Calculated properties

SevenNet-0 (machine-learned potential) predicts that Li3CdIr4Rh4Al4 (space group P-43m, cubic) has an incompressibility of 192 GPa.
AM05 gives YAuGa (space group C2/m, monoclinic) (remark: doubtful: it includes the strain energy of another functional's geometry) a formation energy of -0.8 eV atom⁻¹.
r²SCAN gives Mo6Co7 (space group R-3m, rhombohedral) (+0.8% uniaxial strain along [0001]) an average lateral strain of -0.216 %.
PBEsol gives Ba2RuHgO6 (space group Fm-3m) (remark: without LO-TO splitting) a maximum zone-center phonon frequency (no LO-TO splitting) of 731 cm⁻¹.
PBEsol gives Pd9NiSb2 (space group P4/mmm, tetragonal) a cell volume per atom of 15 Å³/atom.
PET-OMAD-S (machine-learned potential) gives W2GeSn3 (space group Cm) a cell volume per atom of 18 Å³/atom.
PBEsol predicts that Rh3VAs4 (space group Pm, monoclinic) has a magnetization M of 0.1 μB/atom.
PET-OMat-S (machine-learned potential) predicts that UNiSn2 (space group P4/nmm, tetragonal) (remark: not the ground state) has a formation energy of -0.2 eV atom⁻¹.
HSE06 predicts that KMgBiI6 (space group P312, trigonal) has a calculated direct band gap of 3.624 eV.
WC predicts that MgZn2Bi2 (space group P-3m1, trigonal) has a cell volume per atom of 25 Å³/atom.
DD-RSH-CAM gives CaHfPb2O6 (space group F-43m, cubic) a calculated direct band gap of 5.165 eV and a median optical transition energy of 9.110 eV.
PET-OMat-S (machine-learned potential) predicts that Ta2Cu3 (space group I4/mmm) has a lowest optical-branch frequency at the BZ center (negative for an imaginary mode) of 83.57 cm⁻¹.
PET-OMat-S (machine-learned potential) predicts that RuRh2Al3 (space group P4/mmm) has an incompressibility of 191 GPa.
MACE-MPA-0 (machine-learned potential) predicts that Sr7In3O2 (space group Cmmm, orthorhombic) has a formation energy of -1.2 eV atom⁻¹.
r2SCANh gives RbCrVCl6 (space group P-31c, trigonal) (+0.5% biaxial strain in the (0001) plane) a magnetization M of 0.7 μB/atom.
LDA predicts that SiS (space group Cmc21, orthorhombic) (+2.25% uniaxial strain along [100], other dimensions held) has an E_strain of 5.690 meV per atom and an applied uniaxial stress (σ > 0 for tension) of 3.840 GPa.